Ag(111) (clean surface), Zn atom (in C2H5Zn; bonded to C, and to 3 Ag of the surface) of the adsorbed product of the step ZnEt2 → ZnEt* + Et*, coverage 0.87 per nm²
functional: RPBE ΔSCF on r²SCAN+rVV10 geometries
remark: its lab check passed, but had no case like this; its calibration, in a metal, may not carry over; the product may have lower forms
Zn 2p3/2 BE (vs. E_F, one-point calibration to experiment): 1021.48 eV

hydroxylated (0001) slab of wurtzite ZnO (bridging OH: 5.6 nm⁻²), surface Zn atom (bonded to 4 O; 1.2 Å below the adsorbate-free surface's top heavy atom; one of 5 alike) beside reacted SiHMe3 (split into C3H9Si (on O) and H (on Zn)), coverage 0.92 per nm²
functional: PBEsol ΔSCF on r²SCAN+rVV10 geometries
remark: its lab check passed, but had no case like this; the slab has an unscreened polarization field; the slab's own field lowers the top's lines by roughly 0.2 eV against the substrate's; its calibration, in a metal, may not carry over; other products may be lower
Zn 2p3/2 core ionization energy (relative to the vacuum level of the surface with no adsorbate, calibrated using one experimental peak): 1024.57 eV